Si2GeN4 [P2_1/m, monoclinic], (010) facet, film thickness 5.9 Å
functional: HSE06@PBE
IP: 7.00 eV

Li2Ga2Se3S [Cm, monoclinic], (010) facet, film thickness 9.8 Å
functional: PBEsol
IP: 5.46 eV

WMoTe4 [Pmma, orthorhombic], free-standing 2D crystal, 1-layer slab
functional: PBE
IP: 4.77 eV

β-RuP4, (001) facet, film thickness 18.6 Å
functional: PBE
IP: 5.04 eV

MgZnCl4 [P2/m, monoclinic], free-standing 2D crystal, layer count 2
functional: PBE+D3(BJ)
IP: 7.87 eV

vacancy-ordered double perovskite Cs2PtBr6, (110) facet, film thickness 7.5 Å
functional: PBEsol
IP: 6.38 eV

PtSe2, neutral selenium antisite on the platinum site (SePt) in a sheet, 36 atoms/cell
functional: PBEsol
IP: 5.37 eV

MgHgZn2S4 [P3m1, trigonal], (11-20) facet, film thickness 7.8 Å
functional: PBEsol
IP: 6.10 eV